Calculated properties

Within PBEsol ΔSCF on r2SCAN+rVV10 geometries, a surface Hf atom (bonded to 6 O, and to F of the adsorbate; 1.9 Å below the adsorbate-free surface's top heavy atom) beside intact adsorbed CH2F2 on surface-hydroxylated m-HfO2(-111) (2.3 OH_t and 2.3 OH_br per nm²) (coverage 0.76 per nm²) (remark: its lab check passed, but had no case like this; less sure for a transition metal in a compound) is found to have a core-level Hf 4f7/2 binding-energy shift (relative to the substrate's own line) of 0.23 eV.
A gain peak (mostly the O-H stretch of OH bonded to Hf and Si) in the infrared difference spectrum (after less before, reacting groups only, field normal to the surface, 20 cm-1 line width) of the step O-Hf(NEtMe)(OH)2* + H2O → O-Hf(OH)3* + HNEtMe (earlier: Hf(NEtMe)4 binds at O-H and loses NEtMe as HNEtMe, then H2O replaces the grafted group's NEtMe with OH, releasing HNEtMe (twice)) on low-cristobalite SiO2(101) (single-silanol coverage: 4.9 nm⁻²) (1.6 nm² cell) was studied in r2SCAN+rVV10 (remark: such values missed their lab check in r2SCAN+rVV10; the product may have lower forms), where its harmonic wavenumber equals 3691 cm-1.
the reaction Hf(HF)(NH)F* → Hf(NH)F* + HF* on Hf/N-terminated HfN(100) was studied in RPBE//rev-vdW-DF2 (remark: freeing the products takes more than this barrier; a reactant or product has no intact minimum), where its activation barrier from the adsorbed reactant equals 0.15 eV.
Within r2SCAN+rVV10, the reaction AlMe2(OiPr) → AlMe(OiPr)* + Me* (dissociative adsorption) on adsorbate-free Pt(111) (1.07 nm² cell) (remark: this method missed its lab check on barriers; a higher saddle may lie on the way; a lower path may exist; its electronic state is in doubt; the saddle covers only a later part of the step) is found to have an activation barrier (from an intermediate) of 0.06 eV and a transition-state energy (relative to the separated reactants) of -2.84 eV.
A pair of substitutional manganese (replacing ruthenium) and interstitial hydrogen atoms in Ru (P63/mmc) (96-site supercell, 3.55 Å apart, sharing 2 host neighbours, H beside 6 Ru) was studied in DFT (r2SCAN), where its shortest H-Ru distance equals 1.92 Å.
An In atom (bonded to 6 O at 2.09 to 2.49 Å) in a-In–Ga–Zn–O with cation ratio In:Ga:Zn = 3:1:1 (defect-free, quenched sample 5) was studied in r2SCAN with semicore states (remark: such values missed their lab check, which had only other elements; a learned potential made the glass), where its quadrupole coupling C_Q of ¹¹⁵In equals 264 MHz.
an AbC–BaaB-stacked antiparallel van der Waals heterobilayer of GaSe-type AlSe on HfSe2 (sites lettered from the bottom, anions in capitals, strained to a common lattice) was studied in optB86b-vdW (remark: not checked against measurements), where its electrostatic potential step (vacuum above minus below) equals 0.5 mV, its interlayer shear mode of rigid layers equals 11.7 cm-1 and its interlayer breathing mode of rigid layers equals 28.2 cm-1.
Within DFT (PBEsol), strontium and niobium co-doped tetragonal-phase ZrO2 (P42/nmc), at 3.12% and 6.25% of cation sites, respectively (stress-free, one quasi-random Zr29Nb2SrO64 cell) (remark: not checked against measurements) is found to have a mean optical permittivity of 5.60.
Gallium-site lithium complexed with gallium-site aluminum in monoclinic Ga2O3 (charge 0, spin 1, on the Ga site with 4 O at a mean 1.84 Å and the Ga site with 6 O at a mean 2.00 Å, about C1 symmetry, nucleus: O with 2 Ga at 1.89 to 2.01 Å and 1 Li at 1.96 Å, with the most spin) was studied in hybrid DFT (HSE06), where its isotropic ¹⁷O hyperfine coupling a equals -29.7 MHz, its axial ¹⁷O hyperfine coupling b (A∥ = a + 2b) equals -62.9 MHz, its quadrupole coupling eQVzz/h of ¹⁷O equals -12.3 MHz, its field-gradient asymmetry η equals 0.53, its net spin on the atom (in its Voronoi cell) equals 0.823 electrons and its net s spin on the atom (in its PAW sphere) equals 0.013 electrons.
Within PBEsol ΔSCF on r2SCAN+rVV10 geometries, an N atom (in NH2; bonded to 2 H, and to 2 Pd of the surface) of the adsorbed product of the step NH3 → NH2* + H* (NH3 dissociates at a bond to H) on clean (111) surface of palladium (coverage 0.95 per nm²) (remark: the product may have lower forms) is found to have a core-level N 1s binding energy (from the Fermi level, calibrated to one measured line) of 397.88 eV.
Within DFT (r2SCAN), the 10 non-hydroxyl O atoms (those within 4 Å of the defect) at interstitial H (charge -1; as a hydroxyl; nearest metals Zn at 2.4 Å, Zn at 2.5 Å, Ga at 2.9 Å, Ga at 3.2 Å and In at 3.3 Å) in amorphous In-Ga-Zn oxide (In:Ga:Zn = 3:1:2) (remark: not checked against measurements; a learned potential made the glass; it may ionize in a larger cell; metals trap two of the electrons, and in HSE06 such forms are almost never as stable as charge +1; includes a lasting rearrangement of the glass; without the cell's charged background, about 0.2 eV higher per unit of positive charge) is found to have a mean initial-state O 1s binding-energy shift (relative to the same atoms without the defect) of -0.21 eV.
gaseous ZnEt2(AsH3) (name: (arsine)diethylzinc) was studied in CCSD(T)//ωB97X-D3(BJ) (remark: not checked against measurements), where its vertical ionization energy equals 8.36 eV and its adiabatic ionization energy equals 7.64 eV.
Within DFT (r2SCAN), a Ga atom (bonded to 5 O; 3.13 Å from the defect) at interstitial H (charge -1; as H on metal; nearest metals Zn at 1.7 Å, Zn at 1.8 Å, Zn at 1.9 Å, Zn at 2.4 Å and Ga at 3.1 Å) in a-In–Ga–Zn–O with cation ratio In:Ga:Zn = 1:3:6 (remark: such values missed their lab check; a learned potential made the glass; usually not the lowest form at this charge; includes a lasting rearrangement of the glass) is found to have a quadrupole coupling C_Q of ⁷¹Ga of 13.4 MHz and a field-gradient asymmetry η of 0.60.
An O atom (of a hydroxyl; neighbours Ga at 1.90 Å (which has 5 O), In at 2.08 Å (5 O); H at 0.987 Å; 0.99 Å from the defect) at interstitial H (charge +1; as a hydroxyl; nearest metals Ga at 2.5 Å, In at 2.7 Å, In at 2.8 Å, Ga at 3.1 Å and In at 3.1 Å) in amorphous In-Ga oxide (In:Ga = 2:1) was studied in r2SCAN ΔSCF (remark: a learned potential made the glass; includes a lasting rearrangement of the glass; without the cell's charged background, about 0.2 eV higher per unit of positive charge), where its core-level O 1s binding-energy shift (relative to its element's mean in the defect-free film) equals 1.82 eV.
CH2CH(CH2)O(ads) on Ir(100) was studied in r2SCAN+rVV10//rev-vdW-DF2 (remark: the same calculation in rev-vdW-DF2 missed its lab check), where its formation energy (against CH4(g), H2O(g) and H2(g)) equals 1.85 eV.
A Zr atom (bonded to 6 O at 2.00 to 2.64 Å and 1 Al at 2.89 Å; 1.8 Å from the defect's centre; 0.3 Å into the amorphous ZrO2 from the interface) at an O vacancy (charge 0; 0.5 Å into the amorphous Al2O3 from the interface) in a stack of amorphous Al2O3 capped with amorphous ZrO2 was studied in r2SCAN ΔSCF on HSE06 geometries (remark: atoms' shifts narrowly missed their lab check; one small model of the interface), where its core-level Zr 3d binding-energy shift (relative to the mean line inside the amorphous ZrO2 without the defect) equals -0.38 eV.
Within harmonic transition-state theory on r2SCAN+rVV10//rev-vdW-DF2, the elementary step CH3CC* → CH2CC* + H* on the Al/Cu-terminated η2-CuAl(001) surface, with cell axes ordered b < c < a (remark: the same calculation in rev-vdW-DF2 missed its lab check on barriers) is found to have a log10 of the forward rate constant in s⁻¹ (200 °C) of -1.7, a log10 of the forward rate constant in s⁻¹ (300 °C) of 0.5, a log10 of the forward rate constant in s⁻¹ (400 °C) of 2.1 and a log10 of the backward rate constant in s⁻¹ (300 °C, per site at unit coverages) of 2.1.
N on freestanding ML-MoSe2 (coverage 0.66 per nm²) was studied in rev-vdW-DF2//r2SCAN+rVV10 (remark: not checked against measurements; at best metastable, as a reacted form is lower in r2SCAN+rVV10), where its adsorption energy (negative if bound) equals -2.42 eV and its adsorption energy (against half a free N2 molecule) equals 2.74 eV.
A Zn atom (bonded to 4 O at 1.92 to 2.05 Å) in a-In–Ga–Zn–O with cation ratio In:Ga:Zn = 2:1:3 (defect-free, quenched sample 6) was studied in r2SCAN with semicore states (remark: such values missed their lab check; a learned potential made the glass), where its quadrupole coupling C_Q of ⁶⁷Zn equals 14.9 MHz.
Mo5Si3 (I4/mcm) (W5Si3-type structure, in tension along [110], other stresses relaxed) was studied in DFT (r2SCAN), where its distance between the Mo-Si neighbours that the load stretches most (at 0% tensile strain) equals 2.528 Å, its distance between the Mo-Si neighbours that the load stretches most (at 1% tensile strain) equals 2.545 Å, its distance between the Mo-Si neighbours that the load stretches most (at 2.5% tensile strain) equals 2.571 Å, its distance between the Mo-Si neighbours that the load stretches most (at 5% tensile strain) equals 2.617 Å, its distance between the Mo-Si neighbours that the load stretches most (at 7.5% tensile strain) equals 2.661 Å and its distance between the Mo-Si neighbours that the load stretches most (at 10% tensile strain) equals 2.706 Å.
Within LAK ΔSCF on r2SCAN geometries, an O atom (bonded to 2 Zr at 1.99 to 2.18 Å and 1 La at 2.19 Å; bonded to the added La; 2.6 Å into the monoclinic ZrO2(010) from the electrode's outer plane) at La on Ti's site (0.6 Å outside the electrode's outer plane) in a stack of m-phase ZrO2(010) film between TiN(001) contacts with 5.5 added oxygen atoms per square nanometer (remark: atoms' shifts narrowly missed their lab check; one small model of the interface; the shift's zero is unsure by a few tenths of an eV) is found to have a core-level O 1s binding-energy shift (relative to the mean line 3 to 5.5 Å from the metal in the monoclinic ZrO2(010) without the defect) of -0.68 eV.
B on Al's site next to Sc on Al's site in wurtzite AlN (P63mc) (charge +1, spin 1/2, about Cs symmetry, nucleus: N with 3 Al at 1.89 to 1.93 Å, with the most spin) was studied in PBEsol on HSE06 geometries, where its isotropic ¹⁴N hyperfine coupling a equals 18.1 MHz, its axial ¹⁴N hyperfine coupling b (A∥ = a + 2b) equals 30.9 MHz, its quadrupole coupling eQVzz/h of ¹⁴N equals 4.80 MHz and its net spin on the atom (in its Voronoi cell) equals 0.685 electrons.
Within PBEsol on HSE06 geometries, nitrogen-site oxygen complexed with gallium-site manganese in GaN (charge 0, spin 5/2, about Cs symmetry, nucleus: Mn with 3 N at 2.05 Å and 1 O at 2.16 Å, part of the defect and with the most spin) (remark: transition-metal guests' couplings missed their lab check; the orbital term is left out, and may be large) is found to have an isotropic ⁵⁵Mn hyperfine coupling a of -74.6 MHz and an axial ⁵⁵Mn hyperfine coupling b (A∥ = a + 2b) of -1.73 MHz.
Within hybrid DFT (HSE06), hafnium-site zinc in zircon-type HfSiO4 (charge -1, spin 1/2, about Cs symmetry, nucleus: O with 1 Si at 1.67 Å and 1 Hf at 2.16 Å, with the most spin) (remark: this charge is never the stable one) is found to have a principal ¹⁷O hyperfine value (smallest in size) of 65.0 MHz, a principal ¹⁷O hyperfine value (middle in size) of 66.3 MHz, a principal ¹⁷O hyperfine value (largest in size) of -280 MHz and a core-polarization part of the isotropic ¹⁷O hyperfine coupling of 96.9 MHz.